zinc blende aluminum phosphide in F-43m, cubic, (110) surface plane, 3.9 Å slab; r²SCAN+D3(BJ) (remark: doubtful: it includes the strain energy of another functional's geometry); surface energy γ: 1.0 J/m^2
Hf2TaNbV8 in R3m, rhombohedral; PW91; average volume per atom: 16 Å3/atom
TiRuO4 in I4_1md, tetragonal, (110) surface plane, 6.9 Å slab; r2SCAN meta-GGA; average DOS within approximately ±0.2 eV of the Fermi level: 0.741 states/eV per atom
W3Ti5Si6Ge2 in Pmm2, As substituting for Si (next to 2 Ge, 4 Si, 3 Ti and 3 W), 16.7% As; r2SCAN meta-GGA; a-axis lattice constant: 3.152 Å; b-axis length: 7.819 Å; unit-cell edge length c: 9.885 Å; ⟨dNN⟩ (dopant site, 12-fold coordination): 2.855 Å; ΔV/V (per-atom volumes): 1.445 %
CsMn2P2 in I4/mmm, (101) surface, 3.7 Å film; DFT-LDA (remark: doubtful); average DOS within approximately ±0.2 eV of the Fermi level: 0.345 states/eV per atom; degree of spin polarisation around EF: -37.16 %
Al2GeSiO7 in Cm, (010) surface, 7.8 Å film; DFT (PBEsol); calculated Eg: 2.9 eV
Na3S2O in P3, trigonal; DFT (PBE); enthalpy of formation: -1.1 eV/atom
InAlPAs in R3m, rhombohedral; SevenNet-0 (machine-learned potential); average volume per atom: 25 Å3/atom
Ni2MnFe in P4/mmm, tetragonal, (110) surface plane, 5.6 Å slab; DFT-LDA; net magnetic moment μ: 2.0 μB/atom
VWSi4 in Cmmm, orthorhombic; PET-OMAD-S (machine-learned potential) (remark: without LO-TO splitting); ω_max(Γ): 422 cm⁻¹
Ba2RuSnO6 in P4/mmm, tetragonal; r2SCAN meta-GGA; average DOS within approximately ±0.4 eV of the Fermi level: 0.187 states/eV per atom; degree of spin polarisation around EF: -70.02 %
B20 ruthenium monosilicide, Ni_Ru defect, 1/32 substitution; DFT (PBEsol) (remark: doubtful: it includes the strain energy of another functional's geometry); energy of substitution: 0.4 eV
scandium aluminate in R32, rhombohedral; SevenNet-l3i5+D3(BJ) (machine-learned potential); incompressibility: 204 GPa; vs lab value: ScAlO3 (orthorhombic perovskite, Pnma): bulk modulus = 232 GPa (298 K)
TiW2CN2 in P-6m2; DFT (PBE) (remark: doubtful: it includes the strain energy of another functional's geometry); enthalpy of formation: -0.8 eV/atom
wurtzite GaSb in P63mc, (10-10) surface, 14.9 Å film; PBE+D3(BJ) (remark: doubtful: it includes the strain energy of another functional's geometry); surface energy γ: 0.6 J/m^2
Li2Ga2Te3Se in Fmm2, orthorhombic; DFT (PBEsol); vt (polycrystal): 1.672 km s⁻¹; Debye temperature from elastic constants: 185.1 K